formula & space group & method & harmonic mean of the directional hole effective masses [m_e] \\
\hline
Hf1 O7 Sr3 Ti1 & I4mm, No. 107 & WC & 1.397 \\